With DFT-HSE06, we obtain for Bi2NiO6 in P42/mnm a calculated minimum direct band gap of 0.78 eV, a D_calc of 8.49 g/cm3 and an E_compound − E_competing phases of 72 meV/atom.
Calculations on diruthenium trioxide (Ru2O3) in No. 167 with DFT-HSE06 yield a calculated minimum direct band gap of 0.77 eV.
With r²SCAN+rVV10, we obtain for Ru2ZrO7 in No. 4 a calculated minimum direct band gap of 0.25 eV.
With DFT-HSE06, we obtain for MnTlCsCl6 in No. 216 a calculated minimum direct band gap of 0.82 eV, a D_calc of 3.69 g/cm3 and an E_compound − E_competing phases of 107 meV/atom.
Calculations on BaSe2S in No. 113 with DFT-HSE06 yield a calculated minimum direct band gap of 2.02 eV and a calculated fundamental gap including spin–orbit effects of 1.85 eV.
Calculations on Ru3In4NaO14 in No. 5 with DFT-HSE06 yield a calculated minimum direct band gap of 2.04 eV.
Calculations on Mn4HTe2Br3 in No. 156 with DFT-HSE06 yield a calculated minimum direct band gap of 2.49 eV.
With DFT-HSE06, we obtain for aluminum orthotantalate (AlTaO4) in No. 109 a calculated minimum direct band gap of 4.35 eV, a D_calc of 7.32 g/cm3 and an E_compound − E_competing phases of 52 meV/atom. When AlTaO4 (alumotantite, Pbcn) is measured, the density is 7.47 g/cm³.
With DFT-r2SCAN, we obtain for AlGe2N3 in No. 156 a calculated minimum direct band gap of 1.72 eV.
With DFT-r2SCAN, we obtain for NbSnBaN3 in No. 9 a calculated minimum direct band gap of 1.97 eV.
Calculations on HfNi2BaO6 in No. 1 with r²SCAN+U yield a calculated minimum direct band gap of 0.59 eV.
With DFT-HSE06, we obtain for Zn3(PO4)2 in P-1 a calculated minimum direct band gap of 5.54 eV.
Calculations on calcium carbonate (CaCO3) in No. 14 with DFT-PBEsol yield a calculated minimum direct band gap of 5.90 eV.
With DFT-HSE06, we obtain for CsGe in No. 218 a calculated minimum direct band gap of 1.95 eV.
With DFT-HSE06, we obtain for spinel MgDy2S4 (remark: 4f levels left out) a calculated minimum direct band gap of 2.70 eV.
With DFT-HSE06, we obtain for CuGe12Si16P3 in No. 1 a calculated minimum direct band gap of 0.80 eV.
Calculations on Cu4RbCsF12 in No. 119 with DFT-HSE06 yield a calculated minimum direct band gap of 0.25 eV.
Calculations on Sn2SrSe5 in No. 12 with DFT-r2SCAN yield a calculated minimum direct band gap of 0.45 eV.
With r²SCAN+rVV10, we obtain for TiSe3 in P21/m a calculated minimum direct band gap of 0.24 eV.
With DFT-HSE06, we obtain for Cs3RbPb2Sn2 in Cc a calculated minimum direct band gap of 1.32 eV.
Calculations on Al2VSe4 in P-3m1 with DFT-HSE06 yield a calculated minimum direct band gap of 1.85 eV.
Calculations on GaCuF6 in No. 225 with DFT-r2SCAN yield a calculated minimum direct band gap of 1.51 eV.
Calculations on Sr4Sb2O9 in No. 14 with DFT-HSE06 yield a calculated minimum direct band gap of 3.37 eV.
With r²SCAN+rVV10, we obtain for ZrC2N4 in No. 15 a calculated minimum direct band gap of 1.73 eV.